Computed values

Calculations on Hf2Ta2NbC5 in Cm with PBE (remark: doubtful: it relaxed to a cell whose proportions differ from the given one's by over 8%) yield a near-Fermi-level density of states (DOS, window half-width ≈ 0.4 eV) of 0.278 states/eV per atom.

Calculations on a Hf_Zr center in ZrN in #194 (25% Hf substitution) with LAK yield a near-Fermi-level density of states (DOS, window half-width ≈ 0.4 eV) of 0.275 states/eV per atom.

With PBEsol, we obtain for a Cd_Cu center in AgCu in #129 (25% Cd substitution) a near-Fermi-level density of states (DOS, window half-width ≈ 0.4 eV) of 0.277 states/eV per atom.

With rev-vdW-DF2, we obtain for Hf3SSe2Te3 in #156 a near-Fermi-level density of states (DOS, window half-width ≈ 0.4 eV) of 0.237 states/eV per atom.